DFT results

BH<sub>3</sub> adsorbed on the clean anatase TiO<sub>2</sub>(101) surface, 0.86 intact molecules per nm² by r²SCAN+rVV10 => Bader charge on the adsorbate (net, positive for electron loss) 0.19 e, adsorption-induced change in vacuum level, ΔE<sub>vac</sub> 0.39 eV
interstitial F in amorphous InGaZnO4 of low density (4.75 g/cm³), at a site where it rests at charge -1 as a fluoride ion, with F bonded to In at 2.09 Å, In at 2.26 Å, Fermi level at the conduction band minimum, against ½F2 by HISS (remark: a learned potential made the glass; not checked against measurements; one site in one model) => energy of formation for charge state -1 -4.16 eV
unimolecular decomposition Hf(CF<sub>3</sub>)Cl<sub>3</sub>⁻ → Cl + Hf(CF<sub>3</sub>)Cl<sub>2</sub>⁻ in vacuum by ωB97M-V//ωB97X-D3(BJ) (remark: not checked against measurements; spin-contaminated) => dissociation energy D_0 5.37 eV
OH-terminated amorphous SiO<sub>2</sub> (4.1 OH nm⁻²), reaction MoF6 → MoF5* + F* at a full inhibitor layer of bis(dimethylamino)dimethylsilane (bound by SiMe2(NMe2)2 + H* → SiC4H12N* + C2H7N; 2.1 per nm²), less one molecule per cell,, surface cell area 1.45 nm² by r²SCAN+rVV10 (remark: not checked against measurements; a product has no bond to the surface, and might desorb; one patch of a glass that a learned potential made; the reference layer relaxed to a lower form; the slab has a lower form) => reaction energy from the separated reactants to the adsorbed products -0.78 eV
single In dopant replacing a host atom 4.0 Å under the Rh(110) surface by r²SCAN+rVV10 on rescaled rev-vdW-DF2 geometries (remark: the same calculation in rev-vdW-DF2 missed its lab check on pure metals) => substitution energy of In for Rh (In referenced to gas-phase InH<sub>3</sub> minus 3/2 H<sub>2</sub>, Rh to solid Rh) -2.55 eV, ΔE<sub>seg</sub> (this site minus the equivalent site at 5.2 Å depth) -0.09 eV
Ti on Os(0001) in pseudomorphic registry, 2 ML thick by r²SCAN+rVV10 => Φ 4.37 eV, shortest interfacial bond length to substrate Os 2.65 Å, top-layer spin magnetic moment per atom (Hirshfeld, absolute value) 1.05 μB, d-band center of the topmost atomic layer (E<sub>F</sub> = 0) 1.35 eV
Os [P6<sub>3</sub>/mmc], freestanding 1.78 nm thick membrane with (11-20) surface orientation, made, 13 atomic layers thick, [0001] transport direction, T = 300 K by r²SCAN (remark: not checked against measurements; the relaxation wasn't fully converged; magnetic here, unlike the bulk, perhaps spuriously; functionals differ widely on its moments) => Sharvin conductance per width G<sub>Sh</sub>/W at a Fermi-level offset of -0.2 eV 23.4 G₀/nm, Sharvin conductance per width G<sub>Sh</sub>/W at a Fermi-level offset of -0.1 eV 22.2 G₀/nm, Sharvin conductance per width G<sub>Sh</sub>/W at a Fermi-level offset of +0.1 eV 21.5 G₀/nm, Sharvin conductance per width G<sub>Sh</sub>/W at a Fermi-level offset of +0.2 eV 20.7 G₀/nm
ferroelectric orthorhombic HfO<sub>2</sub>, O monovacancy complexed with the H interstitial (V<sub>O</sub>–H<sub>i</sub>), ground-state structure at each charge state q by HSE06 (remark: not checked against measurements) => minimum principal component of the elastic dipole tensor, charge state -3, Fermi level at the valence band maximum (positive for expansion) -1.2 eV, elastic dipole P<sub>mid</sub> (intermediate eigenvalue, positive for outward expansion of the crystal), charge -3, E<sub>F</sub> = VBM 11.4 eV, P<sub>max</sub>(q = -3, E<sub>F</sub> = E<sub>VBM</sub>), largest eigenvalue of the elastic dipole tensor (positive = expansion) 20.2 eV
Ni(iPr-amd)2 adsorbed on Al/Ni-terminated NiAl(110) precovered with 2.4 CH3 per nm², 1.64 nm² cell, iPr-amd: N,N'-diisopropylacetamidinate by rev-vdW-DF2 (remark: this method missed its lab check on clean surfaces; it binds differently on the clean surface) => weakening of adsorption relative to the clean surface (positive if weaker) 0.61 eV
gaseous Zn2(C10H12NO)2(Et)2 (C10H12NO has SMILES CC(C)N=c1cccccc1[O-]), from the crystal with space group P-1, 1 formula unit per primitive cell by rev-vdW-DF2 => permanent dipole moment 0.70 D, average Zn–N bond length 1.989 Å, average Zn–O bond length 2.203 Å, average Zn–C bond length 1.958 Å
gaseous SiMe2(NHMe), name: dimethyl(methylamido)silicon by PBE0-D3(BJ)//ωB97X-D3(BJ) (remark: not checked against measurements) => vertical IP 6.62 eV, adiabatic ionization potential 5.57 eV, EA_v 0.04 eV, adiabatic electron affinity (AEA) 0.61 eV, vertical electron detachment energy of the anion 1.35 eV
non-crystalline In–Ga–Zn oxide with [In]:[Ga]:[Zn] = 1:3:2, O atom (bonded to 1 In, 1 Ga and 2 Zn at 1.96 to 2.28 Å), defect-free, melt-quenched sample 1 by r²SCAN with semicore states (remark: such values missed their lab check; a learned potential made the glass; the sign means little, as η is near 1) => NQCC C_Q for ¹⁷O 2.16 MHz
Zr vacancy on Si-terminated C49 ZrSi2(021), ideal bulk-truncated surface by PBEsol + transition-state theory with r²SCAN vibrations (remark: the same calculation in r2SCAN missed its lab check on pure metals' adatoms; its lowest form is Si vacancy plus Si on Zr's site; a lower path may exist; a lower form of the defect may exist; another, rearranged cut of this plane is lower; this ideal face wouldn't be stable in equilibrium; an unusually large prefactor, for which the harmonic approximation is untested) => log₁₀(D<sub>⊥</sub> / cm² s⁻¹) of the defect at 300 °C, perpendicular to [100] -36.0, log10(δD_s / cm³ s⁻¹) at 100 °C across [100], stoichiometric crystal -79.1, log10(δD_s / cm³ s⁻¹) at 300 °C across [100], stoichiometric crystal -54.3, log10(δD_s / cm³ s⁻¹) at 400 °C across [100], stoichiometric crystal -47.4
gaseous SiBr(OMe)3⁺, doublet, cation of: bromotrimethoxysilane by ωB97X-D3(BJ) => maximum O–Si–O valence angle 117 deg
bare W(110) surface, reaction MoO2Cl2 → MoOCl2* + O* at a full inhibitor layer of pyridine (bound by pyridine → C5H4N* + ½ H2; 4.7 per nm²), less one molecule per cell,, surface cell area 1.48 nm² by r²SCAN+rVV10 (remark: not checked against measurements; the inhibitors move aside, over an unknown barrier) => reaction energy from the separated reactants to the adsorbed products -4.85 eV
In-substituted polar orthorhombic HfO<sub>2</sub> with In on 6.25% of cation sites and 1.56% of the O sites vacant to compensate it, (111) film, 0% epitaxial strain, one Hf<sub>30</sub>In<sub>2</sub>O<sub>63</sub> SQS supercell by r²SCAN+rVV10 => Z*(In), mean 3.61 e, Z*(Hf), mean 5.17 e, Z*(O), mean -2.58 e
gaseous Cu(NH3), name: amminecopper by B2GP-PLYP-D3(BJ)//ωB97X-D3(BJ) (remark: not checked against measurements) => vertical IP 5.85 eV, adiabatic ionization potential 5.76 eV, EA_v 0.28 eV
diamond-cubic Ge [Fd-3m], Ag on Ge's site by r²SCAN => Q<sub>Bader</sub>(Ag), q = +1 -0.19 e, Q<sub>Bader</sub>(Ag), q = 0 -0.23 e, Q<sub>Bader</sub>(Ag), q = -1 -0.29 e, Q<sub>Bader</sub>(Ag), q = -2 -0.31 e
clean Si(001)-(2×1) surface with rebonded SB step edges, reaction H2O(g) → OH* + H* (dissociative adsorption) at two neighbouring rebonded atoms at a step's foot (bare Si and bare Si), 4.73 nm² supercell by r²SCAN+rVV10 (remark: the steps were kept buckled, though a level form with spins is lower in some methods) => ZPE(TS) − ZPE(adsorbed state) -0.14 eV, ZPE(TS) − ZPE(separated reactants) -0.03 eV, change in the pre-reaction adsorption energy on including ZPE 0.10 eV
amorphous In-Ga-O with In:Ga = 1:5, O atom (bonded to 2 In and 2 Ga; 3.72 Å from the defect) at an O vacancy holding two H (charge +2; as one H on metal and a hydroxyl; the missing O was bonded to 1 In and 3 Ga; nearest metals Ga at 1.9 Å, Ga at 2.2 Å, Ga at 2.3 Å, In at 2.5 Å and Ga at 3.6 Å) by HSE06 on r²SCAN geometries (remark: such values missed their lab check; a learned potential made the glass) => NQCC C_Q for ¹⁷O 2.31 MHz
Ta [Im-3m], jump of one solute Cu atom into a neighboring Ta vacancy, 2.86 Å jump with fractional vector 0.5, 0.5, 0.5 by GGA-PBEsol (remark: not checked against measurements) => activation barrier for the jump 0.77 eV
fluorinated w-ZnO(10-10) (11.9 F/nm²), top Zn atom (originally bonded to 4 F and 1 O) carrying 1 acac (the surface has 1 F fewer), 1.34 nm² supercell by r²SCAN+rVV10 (remark: the surface is metastable, as it has a lower form) => Bader charge q of the zinc atom 1.41 e, net Bader charge of all ligands -0.60 e, outward atomic displacement of Zn -0.20 Å, shortest bond distance from the Zn atom to the surface 1.92 Å, number of bonds still linking the Zn atom to the surface 3
gas-phase dissociative ionization e⁻ + GeEt2 → GeEt + C2H5⁺ + 2 e⁻ by r²SCAN-D4//ωB97X-D3(BJ) (remark: not checked against measurements) => thermodynamic energy threshold E<sub>thr</sub> at 0 K 10.62 eV
gas-phase reaction In(nacnac) → In + nacnac, nacnac: N,N'-dimethyl-2,4-pentanediiminato by ωB97M(2)//PBE0-D3(BJ) (remark: not checked against measurements; spin-orbit coupling is treated only roughly) => BDE at 298 K 338.0 kJ/mol